{"compound": "orthorhombic CoRh₂W", "space_group": "Ama2", "method": "HSE12", "magnetic moment [μB/atom]": 0.4}
{"compound": "hexagonal MnTe", "space_group": "P6₃/mmc", "method": "PBEsol+SOC", "remark": "not the ground state", "magnetic moment [μB/atom]": 1.8}
{"compound": "tetragonal CoIrLu₂", "space_group": "P4/mmm", "system": "at 2.5 GPa", "method": "GGA-PBEsol", "magnetic moment [μB/atom]": 0.1}
{"compound": "trigonal MnMgF₆", "space_group": "P312", "method": "WC", "magnetic moment [μB/atom]": 0.4}
{"compound": "trigonal MoLi₂F₆", "space_group": "P312", "system": "biaxially strained by -1.5% in the (0001) plane, cell otherwise fixed", "method": "rSCAN", "magnetic moment [μB/atom]": 0.2}
{"compound": "monoclinic ordered FeI₂.₅Br₀.₅", "space_group": "Cm", "system": "cell parameters taken from Ir₂I₅Br", "method": "r²SCAN", "magnetic moment [μB/atom]": 1.2}
{"compound": "Ca4NiSe5", "space_group": "R-3m", "method": "r²SCAN", "magnetic moment [μB/atom]": 0.2}
{"compound": "triclinic C₅H₁₀N₂NiO₈", "space_group": "P1̄", "system": "at 4 GPa", "method": "DD-RSH-CAM", "magnetic moment [μB/atom]": 0.1}
{"compound": "spinel Ni₂GeO₄", "method": "LAK", "magnetic moment [μB/atom]": 0.6}
{"compound": "cubic Ni₈N", "space_group": "Fm3̄m", "system": "uniaxial [001] strain of +1%", "method": "rMS-RPBEl", "magnetic moment [μB/atom]": 0.4}
{"compound": "rhombohedral Rh₃CoCa₂", "space_group": "R3̄m", "method": "GGA-PBEsol", "magnetic moment [μB/atom]": 0.3}
{"compound": "rhombohedral MoMnSc₂O₆", "space_group": "R3", "method": "BEEF-vdW", "magnetic moment [μB/atom]": 0.7}
{"compound": "orthorhombic Cr₂TaBC", "space_group": "Pmc2₁", "system": "cell parameters taken from TaMo₂BC", "method": "r²SCAN", "magnetic moment [μB/atom]": 0.6}
{"compound": "trigonal U₂SbN₂", "space_group": "P3̄m1", "method": "r²SCAN", "magnetic moment [μB/atom]": 0.6}
{"compound": "CrMn2Cl6", "space_group": "C2/m", "method": "OFR2", "magnetic moment [μB/atom]": 1.6}
{"compound": "cubic Sn₃Mn₁₃", "space_group": "Pm3̄m", "method": "GGA-PBEsol", "remark": "doubtful", "magnetic moment [μB/atom]": 1.2}
{"compound": "LaRuMnSi2", "space_group": "F222", "method": "r²SCAN", "magnetic moment [μB/atom]": 0.6}
{"compound": "trigonal NiIrPt", "space_group": "P3m1", "method": "AM05", "magnetic moment [μB/atom]": 0.3}
{"compound": "rhombohedral NiMnTe", "space_group": "R3m", "system": "cell parameters taken from MnPdTe", "method": "r²SCAN", "magnetic moment [μB/atom]": 0.0}
{"compound": "Re2Co2Pd2GaAl", "space_group": "P-4m2", "method": "GGA-PBEsol", "magnetic moment [μB/atom]": 0.3}
{"compound": "MnFe2SiGe", "space_group": "P2/m", "method": "HSE", "magnetic moment [μB/atom]": 1.7}
{"compound": "MnGeO3", "space_group": "R32", "method": "AM05", "remark": "not the ground state", "magnetic moment [μB/atom]": 1.0}
{"compound": "hexagonal EuGe₃", "space_group": "P6₃/mmc", "method": "GGA-PBEsol", "magnetic moment [μB/atom]": 1.7}
{"compound": "cubic TiYF₆", "space_group": "Fm3̄m", "system": "biaxial ε∥ = +1%, (110) plane", "method": "HSE", "magnetic moment [μB/atom]": 0.1}
{"compound": "tetragonal InCoHf₂", "space_group": "P4/mmm", "system": "AFM, alternating (001) planes", "method": "HISS", "magnetic moment [μB/atom]": 0.0}
{"compound": "CsCl-type AlFe", "system": "[001], [110] shear strain component = +4.5%", "method": "r²SCAN+SOC", "magnetic moment [μB/atom]": 0.4}
{"compound": "tetragonal Ni₃CoRu₆", "space_group": "P4mm", "system": "biaxial ε∥ = -3.6%, (001) plane", "method": "r²SCAN", "magnetic moment [μB/atom]": 0.3}
{"compound": "rhombohedral VMn₃Ag₃Se₈", "space_group": "R3̄m", "method": "PBEsol+SOC", "magnetic moment [μB/atom]": 0.9}
{"compound": "trigonal FeAl₃Ba₂O₈", "space_group": "P3", "method": "HISS", "magnetic moment [μB/atom]": 0.4}
{"compound": "orthorhombic MnCrSb₂O₈", "space_group": "Cmmm", "system": "[010], [100] shear strain component = +0.75%", "method": "HSE", "magnetic moment [μB/atom]": 0.6}
{"compound": "triclinic Ag₃NiCo₃Ru", "space_group": "P1", "system": "P1 configuration, 43% heteroatomic pairs", "method": "r²SCAN", "remark": "doubtful: it relaxed to a cell whose proportions differ from the given one's by over 8%", "magnetic moment [μB/atom]": 1.0}
{"compound": "FeRuGa", "space_group": "Amm2", "method": "optPBE-vdW", "magnetic moment [μB/atom]": 0.4}